PBEsol gives a Te-on-As substitution in Sr2AsH [No. 123] ((001) biaxial strain ε∥ = -1% (ordered-cell indexing), 1 of 8 sublattice sites) a density of states within about 0.4 eV of the Fermi energy of 0.121 states/eV per atom.

PBEsol predicts that AuCu2Ni [No. 10] (remark: doubtful: the average over energy may be far from the value at the Fermi level itself, and can even change the other way) has a density of states within about 0.4 eV of the Fermi energy of 0.596 states/eV per atom.

PBEsol predicts that an ultrathin sheet of vanadium(III) oxychloride has a density of states within about 0.4 eV of the Fermi energy of 0.746 states/eV per atom, a spin polarization around the Fermi energy of 98.36 % and a maximum site-projected spin moment of 1.797 μB.

r²SCAN predicts that a neutral Al vacancy (site 7 of 8) in Al8MoTi3 [No. 44] (simulation box of 24 atoms) has a density of states within about 0.4 eV of the Fermi energy of 0.509 states/eV per atom.

PBE predicts that TaTiSr2O6 [No. 123] has a density of states within about 0.4 eV of the Fermi energy of 0.216 states/eV per atom.

LDA predicts that P substituting for S in a sheet of Nb2CS2 (12.5% P) has a density of states within about 0.4 eV of the Fermi energy of 0.295 states/eV per atom.

PBEsol predicts that a Fe-on-Cu substitution (site 3 of 3) in Cu5Pt [No. 164] (20% Fe doping) has a density of states within about 0.4 eV of the Fermi energy of 0.821 states/eV per atom.

PBEsol predicts that a Pd-on-Ir substitution (site 1 of 2) in Ir2TiHfSi4 [No. 6] (site fraction 1/8) has a density of states within about 0.4 eV of the Fermi energy of 0.495 states/eV per atom.

AM05 gives the neutral Li interstitial in B1 yttrium arsenide (simulation box of 32 atoms) a density of states within about 0.4 eV of the Fermi energy of 0.139 states/eV per atom.

LDA gives a neutral Zr vacancy in ZrNbC2 [R-3m] (28-atom cell) a density of states within about 0.4 eV of the Fermi energy of 0.271 states/eV per atom.

LDA predicts that cubic vanadium carbide has a density of states within about 0.4 eV of the Fermi energy of 0.580 states/eV per atom.

r²SCAN predicts that a Ti-on-Zr substitution in zirconium carbosulfide MAX phase [No. 194] (site fraction 1/16) has a density of states within about 0.4 eV of the Fermi energy of 0.233 states/eV per atom.

r²SCAN gives a Mg-on-Ti substitution (site 2 of 3) in Ti3ZrSi4 [No. 6] (site fraction 1/12) a density of states within about 0.4 eV of the Fermi energy of 0.402 states/eV per atom.

PBEsol gives NiCo2Fe3 [No. 123] a density of states within about 0.4 eV of the Fermi energy of 1.045 states/eV per atom, a spin polarization around the Fermi energy of -70.38 % and a maximum site-projected spin moment of 2.705 μB.

PBE predicts that Fe2Te3S [No. 6] has a density of states within about 0.4 eV of the Fermi energy of 0.323 states/eV per atom.

SCAN gives an O-on-N substitution (site 1 of 2) in TiZr2N3 [No. 71] (16.7% O doping) a density of states within about 0.4 eV of the Fermi energy of 0.386 states/eV per atom.

PBE gives a neutral Al antisite on the Ag site in AlAg [No. 187] (simulation box of 36 atoms) a density of states within about 0.4 eV of the Fermi energy of 0.291 states/eV per atom.

vdW-DF predicts that MoTa3O6 [No. 146] has a density of states within about 0.4 eV of the Fermi energy of 0.543 states/eV per atom.

r²SCAN gives a W-on-Hf substitution in HfTi2CN2 [No. 156] (site fraction 1/4) a density of states within about 0.4 eV of the Fermi energy of 0.364 states/eV per atom.

LDA predicts that A15 niobium-tin (remark: doubtful) has a density of states within about 0.4 eV of the Fermi energy of 1.082 states/eV per atom.

PBE gives a neutral Se interstitial in Mg4P2Se [No. 123] (simulation box of 28 atoms) a density of states within about 0.4 eV of the Fermi energy of 0.368 states/eV per atom.

r²SCAN gives C substituting for N (site 3 of 6) in HfZr4TiN6 [Cm] (1 in 18) a density of states within about 0.4 eV of the Fermi energy of 0.278 states/eV per atom.

TPSS gives Ag substituting for Mg in Mg2CdAs2 [P-4m2] (25% Ag) a density of states within about 0.4 eV of the Fermi energy of 0.214 states/eV per atom.

LDA predicts that infinite-layer CuCaO2 has a density of states within about 0.4 eV of the Fermi energy of 0.170 states/eV per atom.

PBEsol predicts that TiSi2TaC4 [No. 156] has a density of states within about 0.4 eV of the Fermi energy of 0.230 states/eV per atom.

r²SCAN predicts that NiCo3Si8 [No. 65] has a density of states within about 0.4 eV of the Fermi energy of 0.238 states/eV per atom.

PBE predicts that a neutral Ir vacancy in fcc iridium [No. 225] (simulation box of 27 atoms) (remark: doubtful: the average over energy may be far from the value at the Fermi level itself, and can even change the other way) has a density of states within about 0.4 eV of the Fermi energy of 0.990 states/eV per atom.

PBEsol gives a C-on-N substitution (next to 3 Ta and 3 W) in WTaTiN3 [No. 156] (site fraction 1/12) a density of states within about 0.4 eV of the Fermi energy of 0.313 states/eV per atom.

r²SCAN predicts that a Cd-on-Al substitution (site 2 of 5) in Al10MoW [No. 149] (site fraction 1/30) has a density of states within about 0.4 eV of the Fermi energy of 0.204 states/eV per atom.

PBEsol gives Fe7Co [Im-3m] (remark: doubtful) a density of states within about 0.4 eV of the Fermi energy of 0.768 states/eV per atom.

PBEsol gives PtRuNb2 [No. 123] a density of states within about 0.4 eV of the Fermi energy of 0.812 states/eV per atom.

PBEsol predicts that a neutral O vacancy (site 5 of 6) in NbZrHf2O8 [No. 38] (simulation box of 24 atoms) (remark: doubtful) has a density of states within about 0.4 eV of the Fermi energy of 0.229 states/eV per atom.